Simulation summary

compound, case, method, remark, result
elementary step CH3OH* → CH3O* + H* on O-covered Ru(0001) with 5.9 preadsorbed O atoms per nm², 1.02 nm² cell, optB88-vdW//rev-vdW-DF2, the same calculation in rev-vdW-DF2 missed its lab check on clean surfaces' barriers, "activation energy (Ea) relative to the adsorbed reactant state 1.08 eV; reverse activation energy relative to the separately adsorbed products 0.84 eV; change in transition-state energy from the clean surface, with both energies relative to the gas 0.00 eV"
surface reaction Ti(CH3)Cl2_ads → TiCl2_ads + CH3_ads at the Si/Ti-terminated (0001) surface of Ti5Si3, -, RPBE//rev-vdW-DF2, the program warned about an electronic state, activation energy (Ea) relative to the adsorbed reactant state 0.71 eV